| Compound | Case | Functional | Remark | Result |
|---|---|---|---|---|
| the gas-phase ligand exchange RuHCl3 + SiH4 → RuH2Cl2 + SiH3Cl | - | PBE0-D3(BJ)//ωB97X-D3(BJ) | not checked against measurements; a ground state's spin is unsure; spin-contaminated | activation enthalpy at 298 K relative to the separated reactants on the singlet surface -4.5 kJ/mol |
| Co(TMEDA)Cl₂ + SiH(CH₃)₃ → CoH(TMEDA)Cl + SiCl(CH₃)₃ (ligand exchange, gas phase) | tmeda: tetramethylethylenediamine | r2SCAN-D4//ωB97X-D3(BJ) | not checked against measurements | enthalpy of activation at 298 K relative to the separated reactants on the quartet path 92.6 kJ/mol |
| gas-phase reaction Ta(CH₃)₃Cl₂ + HCl → Ta(CH₃)₂Cl₃ + CH₄ | - | PBE0-D3(BJ)//ωB97X-D3(BJ) | the same calculation in ωB97M-V missed its lab check on activation energies | activation enthalpy at 298 K relative to the separated reactants on the singlet surface 19.7 kJ/mol |
| Rh(CH₂CHCH₂)(CO) + N₂H₄ → Rh(CH₂CHCH₂)(NH₂)₂(CO) (gas phase, oxidative addition) | - | PW6B95-D3(BJ)//ωB97X-D3(BJ) | the same calculation in ωB97M-V missed its lab check on activation energies; spin-contaminated | activation enthalpy at 298 K relative to the separated reactants on the singlet surface 66.3 kJ/mol |
| the gas-phase oxidative addition Rh(Me-amd)(CO)2 + SiH2Cl2 → RhH(Me-amd)(SiHCl2)(CO)2 | Me-amd: N,N'-dimethylacetamidinate | PW6B95-D3(BJ)//ωB97X-D3(BJ) | the same calculation in ωB97M-V missed its lab check on activation energies | activation enthalpy at 298 K relative to the separated reactants on the singlet surface 33.9 kJ/mol |
| gas-phase reaction Ta(CH₃O)₅ + HI → Ta(CH₃O)₄I + CH₃OH | - | r2SCAN-D4//ωB97X-D3(BJ) | the same calculation in ωB97M-V missed its lab check on activation energies; the saddle lies below the separated products; a lower saddle may exist | activation enthalpy at 298 K relative to the separated reactants on the singlet surface -26.7 kJ/mol |
| gas-phase addition of N₂H₄ to MoOCl₃ to form Mo(NH₂NH)(OH)Cl₃ | - | r2SCAN-D4//ωB97X-D3(BJ) | not checked against measurements | enthalpy of the doublet transition state relative to the separated reactants at 298 K 20.2 kJ/mol |
| gas-phase abstraction Cu(P(CH3)3)(acac) + Cl → Cu(P(CH2)(CH3)2)(acac) + HCl | acac: acetylacetonate | ωB97M-V//ωB97X-D3(BJ) | this method missed its lab check on activation energies; the saddle lies below the separated products | enthalpy of the doublet transition state relative to the separated reactants at 298 K -25.7 kJ/mol |